DFT results

With r2SCAN meta-GGA, we obtain for cubic MgAuSb [F$\bar{4}$3m] an E$_{form}$ of -0.48 eV/atom.

With r²SCAN+rVV10, we obtain for CuAu-ordered Ga$_{0.5}$Al$_{0.5}$As an E$_{form}$ of -0.52 eV/atom.